[r2SCAN+U] MnRhPuO6 [No. 15]: DOS effective mass m_d* of the conduction band = 2.4 m_e, effective density of states in the conduction band at 300 K = 9.5e+19 cm^-3, CB1–CB2 separation within the CBM spin channel = 0.08 eV, spin splitting between the conduction band edges = 1.05 eV, effective mass of a hole (m*_h) = 2.6 m_e, hole density-of-states effective mass = 2.4 m_e
[r2SCAN] BaGd2Sc2O7 [P42/mnm]: DOS effective mass m_d* of the conduction band = 1.5 m_e, effective density of states in the conduction band at 300 K = 4.7e+19 cm^-3, CB1–CB2 separation within the CBM spin channel = 0.00 eV, effective mass of a hole (m*_h) = 4.9 m_e, hole density-of-states effective mass = 8.1 m_e, effective valence band density of states (300 K) = 5.8e+20 cm^-3
[r2SCAN+U] Ba2CaMnV2F14 [C2/c]: DOS effective mass m_d* of the conduction band = 29 m_e, effective density of states in the conduction band at 300 K = 4e+21 cm^-3, CB1–CB2 separation within the CBM spin channel = 0.00 eV, hole density-of-states effective mass = 24 m_e, effective valence band density of states (300 K) = 3e+21 cm^-3, separation of the two highest valence bands in the VBM spin channel = 0.01 eV
[r2SCAN+rVV10] Rb2TlInCl4 [P2/m]: DOS effective mass m_d* of the conduction band = 0.50 m_e, effective density of states in the conduction band at 300 K = 8.8e+18 cm^-3, splitting between the lowest and second-lowest conduction bands = 0.58 eV, effective mass of a hole (m*_h) = 5.1 m_e, hole density-of-states effective mass = 6.4 m_e, effective valence band density of states (300 K) = 4.1e+20 cm^-3
[r2SCAN] RbSi2O4(OH) [No. 33]: DOS effective mass m_d* of the conduction band = 0.49 m_e, effective density of states in the conduction band at 300 K = 8.7e+18 cm^-3, splitting between the lowest and second-lowest conduction bands = 0.88 eV, effective mass of a hole (m*_h) = 13 m_e, hole density-of-states effective mass = 13 m_e, effective valence band density of states (300 K) = 1.1e+21 cm^-3
[r2SCAN] AgV2O6 [No. 2]: DOS effective mass m_d* of the conduction band = 5.4 m_e, effective density of states in the conduction band at 300 K = 3.2e+20 cm^-3, CB1–CB2 separation within the CBM spin channel = 1.64 eV, effective mass of a hole (m*_h) = 1.4 m_e, hole density-of-states effective mass = 4.2 m_e, effective valence band density of states (300 K) = 2.1e+20 cm^-3
[r2SCAN] CuCm4O7 [C2/m]: DOS effective mass m_d* of the conduction band = 6.0 m_e, effective density of states in the conduction band at 300 K = 3.7e+20 cm^-3, CB1–CB2 separation within the CBM spin channel = 1.78 eV, effective mass of a hole (m*_h) = 3.8 m_e, hole density-of-states effective mass = 7.6 m_e, effective valence band density of states (300 K) = 5.2e+20 cm^-3
[r2SCAN+U+rVV10] Rb2CaMnI6 [No. 148]: DOS effective mass m_d* of the conduction band = 2.5 m_e, effective density of states in the conduction band at 300 K = 9.8e+19 cm^-3, CB1–CB2 separation within the CBM spin channel = 0.02 eV, effective mass of a hole (m*_h) = 2.7 m_e, hole density-of-states effective mass = 5.8 m_e, effective valence band density of states (300 K) = 3.5e+20 cm^-3
[r2SCAN+rVV10] HgIn5Br6 [C2/m]: DOS effective mass m_d* of the conduction band = 2.3 m_e, effective density of states in the conduction band at 300 K = 9e+19 cm^-3, CB1–CB2 separation within the CBM spin channel = 0.37 eV, effective mass of a hole (m*_h) = 1.2 m_e, hole density-of-states effective mass = 4.2 m_e, effective valence band density of states (300 K) = 2.2e+20 cm^-3
[r2SCAN] Nd6N3S4Br [Pnma]: DOS effective mass m_d* of the conduction band = 2.6 m_e, effective density of states in the conduction band at 300 K = 1.1e+20 cm^-3, splitting between the lowest and second-lowest conduction bands = 0.00 eV, effective mass of a hole (m*_h) = 1.9 m_e, hole density-of-states effective mass = 3.8 m_e, effective valence band density of states (300 K) = 1.9e+20 cm^-3
[r2SCAN+rVV10] RaSrSiS4 [No. 11]: DOS effective mass m_d* of the conduction band = 2.1 m_e, effective density of states in the conduction band at 300 K = 7.6e+19 cm^-3, splitting between the lowest and second-lowest conduction bands = 0.10 eV, effective mass of a hole (m*_h) = 1.4 m_e, hole density-of-states effective mass = 4.6 m_e, effective valence band density of states (300 K) = 2.5e+20 cm^-3
[r2SCAN+rVV10] Y7FeCl12 [No. 148]: DOS effective mass m_d* of the conduction band = 8.1 m_e, effective density of states in the conduction band at 300 K = 5.8e+20 cm^-3, CB1–CB2 separation within the CBM spin channel = 0.01 eV, effective mass of a hole (m*_h) = 2.1 m_e, hole density-of-states effective mass = 2.1 m_e, effective valence band density of states (300 K) = 7.7e+19 cm^-3